Computed values

RPBE on r2SCAN geometries run on cubic TaC (space group Fm3̄m, #225), vacancy-assisted Al migration, at a Ta lattice site with a paired Ta vacancy, rich limits bounded by the pure elements or by spontaneously forming vacancies, no competing compounds included (remark: the same calculation in r2SCAN missed its lab check; diffusion in real samples may be far faster) finished: diffusion activation energy at the equilibrium vacancy concentration under Ta-rich conditions = 7.38 eV, diffusion activation energy at the equilibrium vacancy concentration under C-rich conditions = 6.97 eV